DFT results

When diffusion of the Si self-interstitial along the Σ5 (310)[001] symmetric tilt grain boundary in fluorite NiSi2 is calculated with RPBE (remark: not checked against measurements; the defect's lowest form includes an antisite, and might come apart), the migration energy along [001] is 1.00 eV.
We ran RPBE on diffusion of the Al self-interstitial in bulk θ-CuAl2 (remark: the same calculation in r2SCAN missed its lab check; the defect's lowest form includes an antisite, and might come apart) and found that its migration energy barrier is 0.72 eV.
When As migration by the interstitial mechanism in wurtzite AlN (P63mc) (path: the lowest for long-range travel, charge -1) is calculated with DFT-PBEsol (remark: not checked against measurements), the E_m is 1.49 eV.
We ran DFT-r2SCAN on tungsten diffusion by exchange with a vacancy in titanium(III) nitride (Fm3̄m, cubic) (substitutional on the Ti site, paired with V_Ti) (remark: not checked against measurements; activation energies built on it missed their lab check) and found that its migration barrier in all three dimensions is 4.39 eV and its highest saddle-point energy for solute jumps, relative to the most stable solute–vacancy pair is 4.39 eV.
When diffusion of the Al self-interstitial along the Σ7 (321)[-111] symmetric tilt grain boundary in CsCl-type NiAl is calculated with DFT-r2SCAN (remark: not checked against measurements), the migration energy along [1̄11] is 1.01 eV.
We ran DFT-PBEsol on diffusion of the interstitial H along the Σ5 (310)[001] symmetric tilt grain boundary in diamond-cubic Si (charge state -1) (remark: not checked against measurements; no finite-size charge correction) and found that its migration energy along [001] is 0.41 eV, its migration energy along [13̄0] is 0.84 eV and its minimum migration barrier over directions, relative to the bulk value is 0.06 eV.
We ran DFT-r2SCAN on diffusion of the Al vacancy along the Σ5 (210)[001] symmetric tilt grain boundary in CsCl-type RuAl (remark: not checked against measurements) and found that its migration energy along [001] is 1.58 eV and its migration energy along [12̄0] is 2.96 eV.
We ran optB86b-vdW on r2SCAN geometries on ruthenium diffusion via vacancies in elemental ruthenium (P6₃/mmc, hexagonal) (host-atom diffusion) (remark: not checked against measurements) and found that its migration barrier in all three dimensions is 2.29 eV.
We ran HSE06 on r2SCAN geometries on ruthenium diffusion by exchange with a vacancy in niobium diboride (P6/mmm, hexagonal) (substitutional on the Nb site, paired with V_Nb) (remark: not checked against measurements; an upper bound; a lower path may be missing; a hybrid on so coarse a k-mesh is unreliable in a metal; activation energies built on it missed their lab check) and found that its E_m in the (001) plane is 4.78 eV.
When sodium hopping between interstitial positions in zincblende GeSi (an ordered alloy, path: the lowest for long-range travel, charge +1) is calculated with DFT-r2SCAN (remark: not checked against measurements), the E_m is 1.10 eV, the volume of migration, defined as +∂E_m/∂p is 4.0 Å3, the dE_m/dε for in-plane biaxial strain, (001) plane (ε > 0 in tension) is -28 meV/%, the smallest signed change in migration barrier per unit tensile strain over all orientations, uniaxial stress along [110] is -48 meV/% and the (∂E_m/∂ε)_max over orientations, uniaxial stress along [110], tension positive is 21 meV/%.
When diffusion of the Al vacancy in bulk RhAl is calculated with DFT-PBEsol (remark: the same calculation in r2SCAN missed its lab check), the migration energy barrier is 2.15 eV.
When the lanthanum self-interstitial (Laᵢ) in Al₂La (Fd3̄m, cubic) is calculated with DFT-r2SCAN (remark: this method missed its lab check on diffusion in compounds; its lowest form is La on Al's site plus Al interstitial; a lower path may exist), the E_m is 1.79 eV, the diffusion activation energy Q, E_f + E_m, stoichiometric composition at 300 °C is 6.04 eV and the activation energy for migration, measured from the lowest-lying metastable configuration on the path is 0.17 eV.
We ran optB86b-vdW on r2SCAN geometries on silicon diffusion by exchange with a vacancy in hafnium(III) nitride (Fm3̄m, cubic) (substitutional on the Hf site, paired with V_Hf) (remark: not checked against measurements; activation energies built on it missed their lab check) and found that its migration barrier in all three dimensions is 4.16 eV and its highest saddle-point energy for solute jumps, relative to the most stable solute–vacancy pair is 0.58 eV.
When the Al adatom on Al/V-terminated D022 Al3V(112) (ideal bulk termination) is calculated with DFT-PBEsol (remark: the same calculation in r2SCAN missed its lab check on pure metals' adatoms; the saddle point is unconfirmed; uses lower magnetic states in which it wasn't relaxed; this ideal face wouldn't be stable in equilibrium), the migration energy along [111̄] is 0.43 eV, the Arrhenius activation energy for diffusion (formation + migration) in direction [111̄], stoichiometric material at 300 °C is 1.10 eV, the energy barrier to migration at right angles to [111̄] is 0.54 eV, the ΔE_f + ΔE_m for diffusive transport perpendicular to [111̄], stoichiometric crystal at 300 °C is 1.21 eV and the barrier height for diffusion across [111̄] (lowest metastable state on the path taken as zero) is 0.49 eV.
When the Co vacancy on Si-terminated fluorite CoSi2(311) (ideal cut, lowest-energy termination) is calculated with DFT-PBEsol (remark: the same calculation in r2SCAN missed its lab check on pure metals' adatoms; a lower path may exist; a lower form of the defect may exist; may depend on the cell's size; this ideal face wouldn't be stable in equilibrium), the migration energy along [01̄1] is 1.13 eV.
When cobalt hopping between interstitial positions in nickel monosilicide (Pnma, orthorhombic) (lattice parameters b < a < c) is calculated with DFT-r2SCAN (remark: not checked against measurements), the E_m in the (100) plane is 2.49 eV, the migration barrier in all three dimensions is 2.72 eV, the solution energy at the highest saddle point, relative to bulk Co is 3.23 eV, the energy cost of the true interstitial over the most stable form, where it replaces a host atom on its site is 0.36 eV and the diffusion barrier between interstitial sites, excluding paths that rest on a host atom's site is 2.43 eV.